Relaxed structures from a DFT study of Cr on Ga's site in Ga3AlP4 (P-43m)

They can include metastable forms and reference structures, such as a clean host or a free molecule. Learned potentials proposed many of the starting structures, and made any amorphous part.

A periodic cell (Al6CrGa17P24, charge +1, net moment 2 μB), relaxed in HSE06:
48
Lattice="-5.4595 -5.4595 5.4595 -5.4595 5.4595 5.4595 -5.4595 0 -10.9189" pbc="T T T"
P -6.815 1.384 -6.843
Ga -8.179 -2.696 -5.471
Al -10.895 0.006 -5.463
Al -5.428 0.008 -5.463
Ga -8.196 2.763 -5.448
P -9.57 -4.066 -4.068
P -12.265 -1.383 -4.074
P -6.81 -1.355 -4.106
P -9.547 1.37 -4.101
P -4.094 1.367 -4.085
Ga -8.171 0.011 -2.762
Cr -10.922 -2.723 -2.722
Ga -13.658 0.012 -2.699
Ga -2.724 -0.007 -2.731
Ga -10.916 2.736 -2.731
Ga -5.456 2.73 -2.718
P -15.023 -1.351 -1.351
P -9.566 -1.382 -1.384
P -4.088 -1.368 -1.367
P -12.285 1.374 -1.356
P -6.824 1.353 -1.365
P -9.551 4.088 -1.359
Ga -8.175 -2.76 0.009
Al -10.938 0.006 0.003
Al -5.457 -0.009 -0.006
Al -0.028 0.008 0.007
Ga -8.182 2.72 0.001
P -12.282 -1.355 1.373
P -6.829 -1.362 1.355
P -9.547 1.352 1.355
P -4.109 1.366 1.366
P -6.822 4.089 1.364
Ga -5.457 -2.733 2.715
Ga -8.189 -0.01 2.73
Ga -2.735 -0.005 2.696
Ga -10.904 2.727 2.722
Ga -5.468 2.73 2.74
Ga -13.644 -0.004 2.761
P -6.818 -4.091 4.088
P -9.547 -1.364 4.107
P -4.095 -1.358 4.088
P -6.825 1.349 4.101
P -12.269 1.365 4.092
Ga -8.197 -2.76 5.451
Al -10.918 -0.006 5.465
Ga -8.191 2.719 5.454
P -9.546 1.353 6.823
P -6.826 4.087 6.82

A periodic cell (Al6CrGa17P24, net moment 3 μB), relaxed in HSE06:
48
Lattice="-5.4595 -5.4595 5.4595 -5.4595 5.4595 5.4595 -5.4595 0 -10.9189" pbc="T T T"
P -6.814 -1.337 -9.551
Ga -8.195 0.015 -8.181
P -6.902 1.409 -6.758
Al -10.906 -5.432 -5.458
Ga -8.128 -2.712 -5.518
Al -5.468 0.031 -5.463
Al -10.921 -0.022 -5.44
Ga -8.246 2.749 -5.402
P -9.467 -4.061 -4.164
P -12.257 -1.402 -4.05
P -6.808 -1.359 -4.104
P -9.58 1.355 -4.073
Cr -10.913 -2.853 -2.733
Ga -13.643 -0.014 -2.722
Ga -8.194 -0.017 -2.738
Ga -2.726 0 -2.729
Ga -10.916 2.745 -2.731
Ga -5.453 2.728 -2.725
P -9.583 -1.401 -1.402
P -4.088 -1.366 -1.361
P -12.252 1.357 -1.388
P -6.829 1.357 -1.372
P -9.56 4.123 -1.366
Ga -8.192 -2.732 -0.009
Al -10.915 -0.021 -0.015
Al -5.46 0.001 -0.004
Ga -8.194 2.735 -0.013
P -9.548 -4.092 1.366
P -12.276 -1.364 1.371
P -6.829 -1.359 1.356
P -9.554 1.359 1.351
P -4.1 1.365 1.362
P -6.825 4.092 1.362
Ga -5.46 -2.728 2.726
Ga -13.636 0.012 2.722
Ga -8.188 0.004 2.73
Ga -10.91 2.73 2.725
Ga -5.463 2.727 2.734
P -6.823 -4.089 4.095
P -9.548 -1.359 4.104
P -4.096 -1.362 4.093
P -12.274 1.367 4.096
P -6.82 1.357 4.11
P -4.108 4.1 4.102
Ga -8.183 -2.731 5.468
Al -10.916 0.003 5.465
Ga -8.18 2.735 5.472
P -9.546 1.36 6.832

A periodic cell (Al6CrGa17P24, charge -1, net moment 4 μB), relaxed in HSE06:
48
Lattice="-5.4595 -5.4595 5.4595 -5.4595 5.4595 5.4595 -5.4595 0 -10.9189" pbc="T T T"
P -6.809 -1.336 -9.548
Ga -8.181 0.024 -8.159
P -9.539 -1.366 -6.81
P -6.875 1.396 -6.774
Al -10.886 -5.43 -5.453
Ga -8.137 -2.753 -5.494
Al -5.489 0.029 -5.465
Ga -8.237 2.706 -5.426
P -9.502 -4.061 -4.145
P -6.81 -1.37 -4.094
P -9.584 1.33 -4.069
P -4.09 1.358 -4.094
Cr -10.916 -2.724 -2.726
Ga -5.456 -2.726 -2.719
Ga -8.194 -0.034 -2.704
Ga -2.728 -0.003 -2.73
Ga -10.917 2.729 -2.73
P -6.822 -4.095 -1.358
P -4.087 -1.364 -1.35
P -12.248 1.33 -1.391
P -6.816 1.366 -1.371
P -9.565 4.125 -1.371
P -9.494 -1.397 -1.303
Ga -8.15 -2.722 0.043
Al -10.886 -0.031 -0.008
Al -5.458 0.005 0.007
Ga -8.2 2.739 -0.022
P -12.295 -1.366 1.351
P -6.793 -1.356 1.399
P -9.556 1.377 1.363
P -4.092 1.364 1.358
P -6.828 4.095 1.352
Ga -10.933 -2.727 2.704
Ga -13.653 0.026 2.699
Ga -8.187 0.015 2.73
Ga -5.457 2.733 2.719
Ga -5.442 -2.728 2.755
P -6.825 -4.102 4.093
P -9.581 -1.355 4.062
P -6.817 1.377 4.097
P -4.105 4.09 4.094
Ga -8.224 -2.722 5.415
Al -10.917 0.005 5.454
Al -5.488 -0.033 5.469
Ga -8.175 2.738 5.481
P -6.878 -1.403 6.765
P -9.557 1.365 6.831
Ga -8.178 -0.035 8.162

A periodic cell (Al6CrGa17P24, charge -2, net moment 5 μB), relaxed in HSE06:
48
Lattice="-5.4595 -5.4595 5.4595 -5.4595 5.4595 5.4595 -5.4595 0 -10.9189" pbc="T T T"
P -6.818 -1.351 -9.545
Ga -8.19 -0.011 -8.133
P -9.568 -1.387 -6.788
P -6.842 1.327 -6.803
Al -5.501 -0.004 -5.465
Ga -8.183 2.676 -5.481
Ga -8.19 -2.783 -5.438
P -9.534 -4.129 -4.114
P -6.829 -1.378 -4.075
P -9.562 1.354 -4.084
P -4.087 1.354 -4.114
Cr -10.919 -2.724 -2.727
Ga -5.475 -2.726 -2.707
Ga -8.195 -0.007 -2.694
Ga -2.728 0.008 -2.73
Ga -10.916 2.716 -2.729
P -6.839 -4.104 -1.36
P -4.093 -1.357 -1.352
P -12.271 1.354 -1.376
P -6.794 1.389 -1.369
P -9.555 4.109 -1.372
P -9.522 -1.336 -1.335
Ga -8.195 -2.689 -0.01
Al -16.333 -0.003 0.008
Al -10.883 -0.008 -0.018
Al -5.457 0.013 0.012
Ga -8.197 2.736 -0.015
P -12.266 -1.387 1.329
P -6.81 -1.358 1.387
P -9.562 1.39 1.381
P -4.074 1.357 1.359
P -6.822 4.101 1.352
Ga -10.905 -2.723 2.697
Ga -13.645 -0.01 2.672
Ga -8.187 0.02 2.73
Ga -5.441 2.733 2.707
Ga -5.468 -2.723 2.762
P -6.827 -4.106 4.113
P -9.565 -1.357 4.074
P -6.812 1.391 4.08
P -4.087 4.081 4.076
Al -10.919 0.014 5.449
Ga -8.178 -2.689 5.467
Al -5.491 -0.007 5.478
Ga -8.178 2.737 5.475
P -6.85 -1.336 6.794
P -9.579 1.387 6.83
Ga -8.178 -0.008 8.153

A periodic cell (Al6CrGa17P24, charge +3), relaxed in HSE06:
48
Lattice="-5.4595 -5.4595 5.4595 -5.4595 5.4595 5.4595 -5.4595 0 -10.9189" pbc="T T T"
P -6.727 1.472 -6.921
Ga -8.152 -2.656 -5.498
Al -10.872 0.005 -5.468
Al -5.382 0.006 -5.457
Ga -8.216 2.804 -5.427
P -6.798 -1.346 -4.119
P -9.541 1.361 -4.104
P -9.658 -3.975 -3.988
P -12.206 -1.449 -4
Ga -8.145 0.023 -2.786
Cr -10.921 -2.712 -2.722
Ga -13.69 0.022 -2.673
Ga -2.725 -0.019 -2.73
Ga -10.914 2.734 -2.732
Ga -5.463 2.724 -2.699
P -9.628 -1.443 -1.451
P -4.091 -1.369 -1.371
P -6.833 1.347 -1.353
P -12.291 1.366 -1.356
P -9.551 4.074 -1.361
Ga -8.149 -2.789 0.026
Al -10.961 0.006 0.01
Al -5.456 -0.016 -0.011
Al -0.074 0.009 -0.002
Ga -8.174 2.714 0.019
P -6.827 -1.359 1.349
P -9.54 1.331 1.344
P -9.556 -4.074 1.383
P -12.283 -1.352 1.385
P -4.12 1.375 1.38
P -6.821 4.089 1.371
Ga -5.449 -2.735 2.696
Ga -8.186 -0.018 2.73
Ga -2.746 -0.023 2.651
Ga -10.882 2.725 2.701
Ga -13.623 -0.021 2.81
Ga -5.489 2.723 2.755
P -6.818 -4.071 4.077
P -9.547 -1.357 4.109
P -4.092 -1.354 4.08
P -6.83 1.33 4.117
P -12.252 1.38 4.08
P -4.124 4.116 4.122
Ga -8.23 -2.791 5.429
Ga -8.199 2.714 5.438
Al -10.922 -0.015 5.468
P -9.541 1.346 6.811
P -6.821 4.073 6.82

A periodic cell (Al6CrGa17P24, charge +3), relaxed in HSE06:
48
Lattice="-5.4595 -5.4595 5.4595 -5.4595 5.4595 5.4595 -5.4595 0 -10.9189" pbc="T T T"
P -9.542 -1.351 -6.815
P -6.812 1.394 -6.845
Ga -8.166 -2.714 -5.466
Al -5.419 -0.003 -5.467
Ga -8.205 2.748 -5.453
Al -10.876 0.006 -5.448
P -9.568 -4.056 -4.072
P -12.261 -1.375 -4.061
P -6.804 -1.349 -4.108
P -9.542 1.379 -4.09
P -12.282 4.08 -4.093
Ga -8.16 0.01 -2.771
Cr -10.915 -2.729 -2.722
Ga -13.663 0.004 -2.702
Ga -2.723 -0.002 -2.73
Ga -10.92 2.719 -2.73
P -6.825 -4.087 -1.366
P -9.569 -1.37 -1.39
P -4.084 -1.377 -1.363
P -12.289 1.372 -1.366
P -6.817 1.358 -1.356
P -9.557 4.083 -1.368
Ga -8.18 -2.738 -0.001
Al -10.954 0.001 -0.007
Al -5.442 -0.007 -0.008
Al -0.033 0.003 0.007
Ga -8.191 2.712 -0.018
P -9.551 -4.081 1.371
P -12.297 -1.351 1.366
P -6.821 -1.363 1.36
P -9.558 1.344 1.355
P -4.092 1.371 1.369
P -6.845 4.08 1.371
Ga -10.918 -2.722 2.718
Ga -5.446 -2.724 2.733
Ga -8.18 -0.01 2.714
Ga -2.73 -0.021 2.695
Ga -10.904 2.718 2.723
Ga -5.462 2.72 2.722
Ga -13.649 -0.013 2.761
P -6.829 -4.08 4.09
P -9.558 -1.36 4.115
P -6.829 1.343 4.115
P -4.113 4.11 4.108
Ga -8.179 -2.735 5.458
Al -10.929 0 5.459
Ga -8.186 2.713 5.458
P -9.559 1.357 6.837

A periodic cell (Al6CrGa17P24, charge -3), relaxed in HSE06 with forces of up to 0.10 eV/Å left:
48
Lattice="-5.4595 -5.4595 5.4595 -5.4595 5.4595 5.4595 -5.4595 0 -10.9189" pbc="T T T"
Ga -8.195 -0.003 -8.15
P -6.841 1.386 -6.822
Ga -8.206 -2.75 -5.467
Al -5.506 0.01 -5.477
Ga -8.196 2.719 -5.471
Al -10.897 -5.45 -5.449
Al -10.943 -0.053 -5.408
P -9.574 -4.059 -4.102
P -6.85 -1.367 -4.107
P -9.572 1.344 -4.083
P -4.098 1.361 -4.118
P -12.223 -1.442 -4.038
Cr -10.943 -2.843 -2.725
Ga -5.491 -2.745 -2.743
Ga -8.248 -0.055 -2.699
Ga -2.737 0.011 -2.744
Ga -10.927 2.726 -2.734
Ga -5.457 2.714 -2.74
P -9.641 -1.446 -1.434
P -4.113 -1.372 -1.376
P -12.279 1.342 -1.395
P -6.831 1.369 -1.379
P -9.566 4.116 -1.369
Ga -8.227 -2.703 -0.051
Al -10.908 -0.048 -0.063
Al -5.47 0.021 -0.008
Ga -8.205 2.726 -0.016
P -12.28 -1.377 1.344
P -6.838 -1.366 1.346
P -9.583 1.362 1.346
P -6.816 4.088 1.345
P -1.38 -1.347 1.363
P -4.098 1.356 1.357
Ga -5.477 -2.74 2.722
Ga -13.675 0.002 2.665
Ga -8.19 0.038 2.714
Ga -5.455 2.72 2.726
P -6.841 -4.098 4.094
P -9.549 -1.362 4.08
P -4.12 -1.377 4.103
P -12.3 1.349 4.086
P -6.811 1.359 4.098
P -4.1 4.098 4.096
Al -10.916 0.019 5.442
Ga -8.171 -2.695 5.483
Ga -8.19 2.733 5.45
P -9.561 1.369 6.815
Ga -8.159 -0.053 8.14

A periodic cell (Al6CrGa17P24, charge -3, net moment 4 μB), relaxed in HSE06:
48
Lattice="-5.4595 -5.4595 5.4595 -5.4595 5.4595 5.4595 -5.4595 0 -10.9189" pbc="T T T"
P -6.815 -1.356 -9.551
Ga -8.186 -0.002 -8.143
P -9.56 -1.384 -6.796
P -6.837 1.331 -6.801
Al -5.492 0 -5.457
Ga -8.185 2.664 -5.477
Ga -8.191 -2.794 -5.441
P -9.544 -4.123 -4.111
P -6.826 -1.384 -4.083
P -9.567 1.351 -4.084
P -4.086 1.356 -4.106
Cr -10.922 -2.721 -2.723
Ga -5.47 -2.726 -2.713
Ga -8.19 -0.008 -2.696
Ga -2.729 -0.004 -2.73
Ga -10.918 2.708 -2.728
P -6.834 -4.102 -1.358
P -4.098 -1.351 -1.354
P -12.269 1.351 -1.372
P -6.799 1.385 -1.363
P -9.558 4.105 -1.368
P -9.522 -1.341 -1.334
Ga -8.191 -2.685 -0.004
Al -16.341 0.002 -0.001
Al -10.88 -0.009 -0.01
Al -5.455 0.008 0.012
Ga -8.195 2.747 -0.012
P -12.274 -1.383 1.335
P -6.803 -1.35 1.389
P -9.554 1.383 1.376
P -4.078 1.359 1.359
P -6.82 4.108 1.357
Ga -10.913 -2.717 2.7
Ga -13.648 0 2.682
Ga -8.187 0.006 2.73
Ga -5.443 2.736 2.714
Ga -5.46 -2.72 2.759
P -6.828 -4.105 4.103
P -9.573 -1.349 4.075
P -6.818 1.384 4.082
P -4.086 4.078 4.084
Ga -8.18 -2.686 5.46
Al -10.921 0.006 5.451
Al -5.492 -0.007 5.467
Ga -8.178 2.747 5.469
P -6.848 -1.343 6.79
P -9.572 1.384 6.821
Ga -8.18 -0.008 8.152

A periodic cell (Al6CrGa17P24, charge +1, net moment 2 μB), relaxed in DD-RSH-CAM:
48
Lattice="-5.4595 -5.4595 5.4595 -5.4595 5.4595 5.4595 -5.4595 0 -10.9189" pbc="T T T"
P -6.823 1.365 -6.826
Ga -8.179 -2.699 -5.471
Al -10.893 0.011 -5.469
Al -5.424 0.004 -5.459
Ga -8.197 2.763 -5.447
P -9.566 -4.08 -4.081
P -12.274 -1.365 -4.094
P -6.807 -1.354 -4.109
P -9.55 1.367 -4.103
P -4.095 1.364 -4.087
Ga -8.168 0.014 -2.762
Cr -10.924 -2.719 -2.718
Ga -13.66 0.013 -2.7
Ga -2.724 -0.008 -2.73
Ga -10.916 2.736 -2.731
Ga -5.456 2.729 -2.719
P -9.556 -1.363 -1.364
P -4.092 -1.365 -1.365
P -12.282 1.372 -1.355
P -6.82 1.351 -1.361
P -9.552 4.089 -1.357
P -15.025 -1.35 -1.35
Ga -8.172 -2.761 0.011
Al -10.94 0.012 0.008
Al -5.457 -0.01 -0.007
Al -0.029 0.005 0.004
Ga -8.181 2.72 0.001
P -12.278 -1.354 1.371
P -6.825 -1.358 1.353
P -9.548 1.351 1.354
P -4.113 1.362 1.361
P -6.819 4.091 1.362
Ga -5.457 -2.734 2.715
Ga -8.189 -0.01 2.73
Ga -2.737 -0.008 2.695
Ga -10.905 2.727 2.722
Ga -5.467 2.729 2.738
Ga -13.643 -0.005 2.759
P -6.816 -4.094 4.09
P -9.551 -1.36 4.108
P -4.098 -1.358 4.09
P -6.824 1.349 4.102
P -12.265 1.361 4.095
Ga -8.2 -2.761 5.448
Al -10.918 -0.007 5.466
Ga -8.191 2.72 5.453
P -9.549 1.351 6.819
P -6.823 4.088 6.816

A periodic cell (Al6CrGa17P24, net moment 3 μB), relaxed in DD-RSH-CAM:
48
Lattice="-5.4595 -5.4595 5.4595 -5.4595 5.4595 5.4595 -5.4595 0 -10.9189" pbc="T T T"
P -6.813 -1.333 -9.554
Ga -8.195 0.017 -8.18
P -6.908 1.397 -6.735
Al -10.908 -5.437 -5.466
Ga -8.121 -2.707 -5.526
Al -5.466 0.027 -5.455
Al -10.922 -0.017 -5.445
Ga -8.252 2.754 -5.394
P -9.46 -4.076 -4.189
P -12.251 -1.394 -4.059
P -6.806 -1.357 -4.101
P -9.585 1.351 -4.073
Cr -10.912 -2.868 -2.734
Ga -13.64 -0.014 -2.725
Ga -8.197 -0.019 -2.734
Ga -2.726 -0.001 -2.729
Ga -10.916 2.748 -2.731
Ga -5.452 2.727 -2.724
P -9.591 -1.393 -1.392
P -4.091 -1.363 -1.357
P -12.246 1.352 -1.387
P -6.827 1.353 -1.37
P -9.562 4.127 -1.363
Ga -8.194 -2.729 -0.009
Al -10.914 -0.014 -0.009
Al -5.46 0.001 -0.004
Ga -8.194 2.736 -0.014
P -9.549 -4.094 1.364
P -12.271 -1.36 1.37
P -6.825 -1.356 1.354
P -9.554 1.36 1.352
P -4.101 1.363 1.357
P -6.823 4.095 1.358
Ga -5.461 -2.728 2.725
Ga -13.635 0.013 2.721
Ga -8.188 0.003 2.73
Ga -10.91 2.729 2.728
Ga -5.464 2.726 2.731
P -6.822 -4.091 4.097
P -9.551 -1.356 4.106
P -4.101 -1.358 4.094
P -12.273 1.364 4.101
P -6.819 1.357 4.11
P -4.11 4.1 4.099
Ga -8.181 -2.727 5.468
Al -10.916 0.003 5.464
Ga -8.181 2.736 5.473
P -9.55 1.357 6.83

A periodic cell (Al6CrGa17P24, charge -1, net moment 4 μB), relaxed in DD-RSH-CAM:
48
Lattice="-5.4595 -5.4595 5.4595 -5.4595 5.4595 5.4595 -5.4595 0 -10.9189" pbc="T T T"
P -6.807 -1.334 -9.552
Ga -8.185 0.018 -8.158
P -9.545 -1.365 -6.806
P -6.88 1.373 -6.758
Ga -8.136 -2.754 -5.496
Al -5.49 0.018 -5.457
Ga -8.238 2.705 -5.425
P -9.497 -4.084 -4.161
P -6.811 -1.372 -4.09
P -9.589 1.328 -4.071
P -4.091 1.352 -4.097
Cr -10.916 -2.722 -2.726
Ga -5.457 -2.727 -2.713
Ga -8.191 -0.027 -2.702
Ga -2.728 -0.006 -2.73
Ga -10.917 2.731 -2.73
P -12.244 1.328 -1.388
P -6.81 1.366 -1.367
P -9.567 4.127 -1.368
P -9.487 -1.375 -1.285
P -4.09 -1.361 -1.346
Ga -8.147 -2.721 0.047
Al -16.344 0.019 -0.002
Al -10.883 -0.02 0.001
Al -5.458 0.005 0.007
Ga -8.199 2.739 -0.023
P -12.289 -1.364 1.347
P -6.825 4.098 1.348
P -6.788 -1.352 1.399
P -9.556 1.381 1.367
P -4.092 1.359 1.353
Ga -10.931 -2.729 2.702
Ga -13.65 0.02 2.698
Ga -8.187 0.015 2.73
Ga -5.456 2.732 2.714
Ga -5.444 -2.73 2.758
P -6.824 -4.108 4.097
P -9.586 -1.351 4.062
P -12.282 1.36 4.106
P -6.817 1.381 4.093
P -4.104 4.088 4.09
Ga -8.226 -2.721 5.411
Al -10.918 0.005 5.454
Al -5.491 -0.022 5.46
Ga -8.176 2.738 5.481
P -6.884 -1.38 6.748
P -9.564 1.365 6.827
Ga -8.181 -0.028 8.16

A periodic cell (Al6CrGa17P24, charge -2, net moment 5 μB), relaxed in DD-RSH-CAM:
48
Lattice="-5.4595 -5.4595 5.4595 -5.4595 5.4595 5.4595 -5.4595 0 -10.9189" pbc="T T T"
P -6.816 -1.348 -9.549
Ga -8.189 -0.012 -8.132
P -9.571 -1.384 -6.785
P -6.839 1.315 -6.793
Al -5.502 -0.011 -5.459
Ga -8.182 2.675 -5.482
Ga -8.192 -2.784 -5.438
P -9.536 -4.14 -4.124
P -6.83 -1.38 -4.073
P -4.088 1.349 -4.118
P -9.565 1.353 -4.088
Cr -10.919 -2.723 -2.727
Ga -5.476 -2.726 -2.702
Ga -8.196 -0.005 -2.694
Ga -2.728 0.006 -2.73
Ga -10.916 2.718 -2.729
P -6.84 -4.109 -1.356
P -12.267 1.353 -1.372
P -6.79 1.386 -1.368
P -9.557 4.112 -1.369
P -4.095 -1.355 -1.347
P -9.523 -1.323 -1.324
Ga -8.195 -2.687 -0.009
Al -16.332 -0.01 0.002
Al -10.881 0 -0.011
Al -5.457 0.013 0.012
Ga -8.197 2.734 -0.016
P -12.263 -1.383 1.326
P -6.82 4.104 1.348
P -6.807 -1.357 1.385
P -9.563 1.392 1.384
P -4.074 1.352 1.355
Ga -10.904 -2.724 2.695
Ga -13.646 -0.011 2.671
Ga -8.187 0.019 2.731
Ga -5.439 2.733 2.702
Ga -5.47 -2.724 2.765
P -6.826 -4.111 4.117
P -9.569 -1.355 4.076
P -6.811 1.394 4.078
P -4.086 4.08 4.074
Al -10.918 0.014 5.449
Ga -8.177 -2.687 5.466
Al -5.492 0 5.471
Ga -8.178 2.735 5.476
P -6.849 -1.323 6.783
P -9.583 1.385 6.828
Ga -8.177 -0.006 8.153

A periodic cell (Al6CrGa17P24, charge +3), relaxed in DD-RSH-CAM:
48
Lattice="-5.4595 -5.4595 5.4595 -5.4595 5.4595 5.4595 -5.4595 0 -10.9189" pbc="T T T"
P -6.728 1.473 -6.927
P -9.577 4.119 -6.795
Ga -8.153 -2.648 -5.502
Al -10.873 0.012 -5.475
Al -5.385 0.012 -5.461
Ga -8.215 2.811 -5.422
P -6.801 -1.342 -4.122
P -9.551 1.362 -4.111
P -4.103 1.375 -4.081
P -9.666 -3.97 -3.977
P -12.194 -1.454 -4.004
Ga -8.146 0.033 -2.798
Cr -10.924 -2.706 -2.719
Ga -13.685 0.029 -2.663
Ga -2.727 -0.015 -2.73
Ga -10.915 2.742 -2.731
Ga -5.463 2.722 -2.699
P -9.636 -1.449 -1.453
P -4.085 -1.372 -1.368
P -9.555 4.085 -1.354
P -6.828 1.336 -1.349
P -12.281 1.365 -1.349
Ga -8.147 -2.802 0.031
Al -10.96 0.011 0.015
Al -5.449 -0.021 -0.013
Al -0.07 0.012 0.002
Ga -8.175 2.712 0.011
P -6.822 -1.36 1.34
P -9.534 1.327 1.343
P -12.278 -1.344 1.38
P -4.125 1.372 1.374
P -6.827 4.087 1.368
Ga -2.747 -0.018 2.643
Ga -5.448 -2.739 2.697
Ga -8.185 -0.03 2.729
Ga -10.88 2.726 2.701
Ga -13.625 -0.017 2.816
Ga -5.49 2.726 2.756
P -6.81 -4.084 4.083
P -9.552 -1.357 4.118
P -4.098 -1.347 4.085
P -6.835 1.326 4.115
P -12.249 1.376 4.084
Ga -8.229 -2.803 5.424
Ga -8.197 2.711 5.445
Al -10.927 -0.019 5.471
P -9.544 1.335 6.807
P -6.819 4.083 6.814

A periodic cell (Al6CrGa17P24, charge +3), relaxed in DD-RSH-CAM:
48
Lattice="-5.4595 -5.4595 5.4595 -5.4595 5.4595 5.4595 -5.4595 0 -10.9189" pbc="T T T"
P -9.543 -1.354 -6.815
P -6.823 1.363 -6.818
Ga -8.168 -2.728 -5.463
Al -10.874 0.004 -5.451
Al -5.415 -0.007 -5.464
Ga -8.206 2.739 -5.453
P -9.568 -4.081 -4.087
P -12.27 -1.354 -4.085
P -6.802 -1.349 -4.114
P -9.548 1.372 -4.089
Ga -8.159 0.008 -2.769
Cr -10.919 -2.727 -2.714
Ga -13.665 -0.002 -2.707
Ga -2.722 0.003 -2.731
Ga -10.92 2.72 -2.73
P -4.092 -1.368 -1.364
P -9.552 -1.347 -1.366
P -12.286 1.365 -1.369
P -6.819 1.358 -1.352
P -9.555 4.085 -1.364
Ga -8.173 -2.735 -0.003
Al -10.953 -0.001 -0.007
Al -5.444 -0.002 -0.013
Al -0.035 0.003 0.005
Ga -8.188 2.715 -0.012
P -9.553 -4.079 1.367
P -12.294 -1.352 1.364
P -6.814 -1.355 1.357
P -9.563 1.341 1.352
P -4.099 1.367 1.365
P -6.838 4.088 1.371
Ga -10.917 -2.723 2.719
Ga -5.446 -2.727 2.729
Ga -8.178 -0.005 2.716
Ga -2.733 -0.02 2.696
Ga -10.908 2.717 2.723
Ga -5.46 2.719 2.724
Ga -13.648 -0.01 2.754
P -6.828 -4.078 4.093
P -9.565 -1.353 4.116
P -6.823 1.341 4.119
P -12.278 1.366 4.096
P -4.118 4.112 4.114
Ga -8.182 -2.731 5.458
Al -10.927 0.005 5.461
Ga -8.188 2.717 5.453
P -9.557 1.358 6.829
P -6.822 4.083 6.822

A periodic cell (Al6CrGa17P24, charge -3), relaxed in DD-RSH-CAM:
48
Lattice="-5.4595 -5.4595 5.4595 -5.4595 5.4595 5.4595 -5.4595 0 -10.9189" pbc="T T T"
Ga -8.191 -0.03 -8.161
P -6.845 1.36 -6.822
Ga -8.194 -2.744 -5.471
Al -5.514 -0.003 -5.48
Ga -8.198 2.717 -5.468
Al -10.9 5.443 -5.462
P -9.567 -4.092 -4.127
P -12.264 -1.393 -4.091
P -6.838 -1.374 -4.091
P -9.58 1.346 -4.098
P -4.116 1.344 -4.117
Cr -10.924 -2.768 -2.726
Ga -8.231 -0.019 -2.715
Ga -2.735 0.016 -2.737
Ga -10.922 2.734 -2.732
Ga -5.46 2.703 -2.744
P -9.582 -1.388 -1.374
P -4.113 -1.363 -1.367
P -12.274 1.343 -1.386
P -6.82 1.356 -1.373
P -9.569 4.106 -1.363
Ga -8.214 -2.739 -0.017
Al -10.913 -0.018 -0.04
Al -5.459 0.018 0.004
Ga -8.204 2.697 -0.017
P -12.278 -1.37 1.342
P -6.829 -1.365 1.346
P -6.831 4.092 1.341
P -1.368 -1.354 1.353
P -9.583 1.359 1.356
P -4.089 1.352 1.353
Ga -5.478 -2.731 2.718
Ga -13.677 0 2.68
Ga -8.191 0.022 2.72
Ga -10.936 2.7 2.736
Ga -5.463 2.728 2.703
P -6.829 -4.103 4.099
P -9.575 -1.36 4.078
P -4.122 -1.375 4.107
P -12.304 1.346 4.095
P -6.817 1.365 4.086
P -4.106 4.088 4.088
Ga -8.2 2.732 5.45
Ga -8.195 -2.698 5.452
Al -10.925 0.014 5.452
Al -5.487 -0.037 5.476
P -9.569 1.357 6.816
Ga -8.175 -0.049 8.158

A periodic cell (Al6CrGa17P24, charge -3, net moment 4 μB), relaxed in DD-RSH-CAM:
48
Lattice="-5.4595 -5.4595 5.4595 -5.4595 5.4595 5.4595 -5.4595 0 -10.9189" pbc="T T T"
P -6.812 -1.351 -9.553
Ga -8.187 -0.002 -8.143
P -9.561 -1.38 -6.792
P -6.835 1.317 -6.79
Ga -8.185 2.662 -5.476
Ga -8.192 -2.797 -5.442
Al -5.492 -0.006 -5.449
P -9.546 -4.135 -4.121
P -6.828 -1.384 -4.081
P -9.571 1.349 -4.087
P -4.086 1.352 -4.108
Cr -10.923 -2.72 -2.722
Ga -5.473 -2.725 -2.709
Ga -8.19 -0.004 -2.694
Ga -2.73 -0.009 -2.73
Ga -10.918 2.708 -2.728
P -6.834 -4.106 -1.353
P -12.266 1.349 -1.369
P -6.794 1.384 -1.361
P -9.561 4.109 -1.367
P -4.101 -1.352 -1.349
P -9.522 -1.326 -1.323
Ga -8.192 -2.682 -0.003
Al -16.34 -0.003 -0.008
Al -10.877 0 -0.001
Al -5.456 0.005 0.011
Ga -8.196 2.747 -0.015
P -12.272 -1.379 1.33
P -6.799 -1.352 1.387
P -9.553 1.387 1.38
P -4.079 1.356 1.353
P -6.818 4.107 1.353
Ga -10.914 -2.717 2.696
Ga -13.647 0 2.68
Ga -8.187 0.001 2.73
Ga -5.44 2.737 2.71
Ga -5.459 -2.721 2.762
P -6.828 -4.109 4.106
P -9.577 -1.351 4.077
P -6.818 1.388 4.078
P -4.084 4.078 4.082
Ga -8.179 -2.683 5.459
Al -10.921 0.003 5.451
Al -5.495 0.001 5.459
Ga -8.177 2.748 5.471
P -6.848 -1.328 6.779
P -9.577 1.382 6.818
Ga -8.18 -0.005 8.15
